DFT results

At the LAK + Landauer transport level, the S-decorated Σ3(111)/[11̄0] coherent twin GB in fcc-Cu (sitting substitutionally on Cu positions, solute excess counted as 3.01 solute atoms per nm²) (remark: the same calculation in r2SCAN missed its lab check on pure metals' clean boundaries; the solute hardly binds there; the solute's site lies off the boundary plane; may not be converged) shows an impurity-induced excess boundary resistance (resistance × area) of 0.384 fΩ m², a RA product of 0.409 fΩ m², an average probability of electron reflection of 31.3 % and a G/A (Landauer) of 0.7652 ×10¹⁵ S/m². According to r2SCAN + T-matrix and Boltzmann transport, tungsten on the germanium site in zinc-blende GeSi (ordered structure, neutral charge state, 2 unpaired electrons, defect concentration 1×10²⁰ cm⁻³) (remark: this method missed its lab check; leaves out scattering by the defect's spin or reorientation; the real, disordered material conducts heat much less well) has a κ_L reduction at 300 K of 68 % and an excess thermal resistivity at 300 K of 17 m K/kW. At the r2SCAN + spin-orbit coupling + Boltzmann transport with a constant mean free path level, rutile NbO₂ [P4₂/mnm, no. 136] (structure optimized with r2SCAN) (remark: not checked against measurements; the lattice has imaginary phonons at 295 K in one or more functionals) shows an orbital MR (B ⊥ I, Bλ = 100 T nm, three-axis average) of 0.47 %, an orbital MR (B ⊥ I, Bλ = 1000 T nm, three-axis average) of 19 %, a three-axis-averaged longitudinal orbital magnetoresistance at Bλ = 100 T·nm of 0.14 % and a three-axis-averaged longitudinal orbital magnetoresistance at Bλ = 1000 T·nm of 6.8 %. At the DFT-LDA level, tetragonal (P42/nmc) Hf0.75Zr0.25O2 (stress-free, one quasi-random Hf24Zr8O64 cell) (remark: not checked against measurements) shows an ε_∞ (mean) of 5.32. At the r2SCAN on r2SCAN+rVV10 geometries level, a surface Si atom (bonded to 3 N, and to C of the adsorbate; 0.2 Å below the adsorbate-free surface's top heavy atom) beside intact adsorbed RuCp2 on adsorbate-free β-Si₃N₄(0001) (adsorbate coverage of 0.67 per nm²) (remark: the surface is metastable, as it has a lower form; partly dissociated, with a bond stretched by over 18%) shows a ground-state q_Bader(Si) of 2.97 e and a final-state partial charge on Si from Bader analysis, including the charge of the core hole of 2.62 e. According to PBEsol + defect scattering theory, tin on the ruthenium site in RuAl [Pm3̄m, no. 221] (remark: not checked against measurements) has a residual resistivity per atomic percent in the dilute limit of 7.21 μΩ cm per at.%. According to transition-state theory on rev-vdW-DF2//r2SCAN+rVV10, bis(ethylcyclopentadienyl)ruthenium adsorbed on a full inhibitor layer of 3-hexyne (bound by hexyne + H* → C6H11*; 3.0 per nm²), less one molecule per cell, on hydroxylated monoclinic ZrO2(-111), with 4.5 bridging OH per nm² (1.33 nm² cell) (remark: not checked against measurements; the reference layer relaxed to a lower form; with estimated vibrations) has a log10[k_des,mol (s⁻¹)] at 150 °C of 12.1. At the HISS level, an N-Si2 dangling bond near the polar GaN/Si₃N₄ interfaces (5.5 Å into the amorphous Si3N4 from interface 1, the Ga face, (0001), of GaN against Si3N4, total charge 0, reaction: N• + H2 → N-H + H) (remark: one path at one site in one model; an end point may not be fully relaxed; the path dips below its end; not checked against measurements) shows a reaction energy of -1.06 eV. At the LAK on r2SCAN geometries level, an In atom (bonded to 5 O; 2.84 Å from the defect) at interstitial H (charge +1; as a hydroxyl; nearest metals In at 2.7 Å, In at 2.7 Å, In at 2.8 Å, In at 2.8 Å and In at 2.9 Å) in amorphous 10:1:1 indium-gallium-zinc oxide (remark: such values missed their lab check, which had only other elements; a learned potential made the glass) shows a quadrupole coupling constant C_Q of ¹¹⁵In of 191 MHz. According to B2GP-PLYP-D3(BJ)//ωB97X-D3(BJ), the gas-phase dissociative electron attachment e⁻ + BH(OtBu) → B(OtBu) + H⁻ (remark: not checked against measurements) has a thermodynamic threshold energy at 0 K of 1.82 eV. At the r2SCAN+rVV10//rev-vdW-DF2 level, an adlayer of atomic H on Al/Co-terminated CoAl(110) (0.91 nm² cell) (remark: not checked against measurements; the slab's lower magnetic state isn't used) shows a mean energy of formation per adsorbate from H₂(g) at 1.1 per nm² of -0.85 eV, a mean energy of formation per adsorbate from H₂(g) at 4.4 per nm² of -0.86 eV, a mean energy of formation per adsorbate from H₂(g) at 6.6 per nm² of -0.82 eV, a mean energy of formation per adsorbate from H₂(g) at 8.8 per nm² of -0.80 eV, a mean energy of formation per adsorbate from H₂(g) at 13.2 per nm² of -0.68 eV and a mean energy of formation per adsorbate from H₂(g) at 15.4 per nm² of -0.64 eV. At the B2GP-PLYP-D3(BJ)//ωB97X-D3(BJ) level, SOF₄ → SOF₃ + F (gas phase) (remark: not checked against measurements) shows a bond dissociation energy (BDE) at 0 K of 3.57 eV.